Computed values

transition-state theory on optB88-vdW//r2SCAN+rVV10 run on SiOCH, modeled as methylated amorphous SiO₂ with 2.8 Si-CH₃ and 1.4 OH per nm², reaction C4H7O2* + H2 → nPrCOOH + H* at a full inhibitor layer of butanoic acid (bound by nPrCOOH + OH* → C4H7O2* + H2O; 0.7 per nm²), 1.45 nm² cell, gas at 10 Pa (remark: r2SCAN+rVV10 missed its lab check on layers' densities and losses; one patch of a glass that a learned potential made; the slab may have a lower form) finished: Arrhenius activation energy E_a with the adsorbed state as initial state, T = 250 °C = 1.60 eV, log10 of the first-order rate constant for reaction of the adsorbed species, in s⁻¹, at 250 °C = -6.0, log10 of the rate constant of the reverse reaction in s⁻¹ at 250 °C = 3.9, E_A (Arrhenius) for volatile product desorption at 250 °C = 0.67 eV, log10 k_des (k_des in s⁻¹) for the gaseous product at 250 °C = 10.3, log10 of the reaction probability at 250 °C = -17.5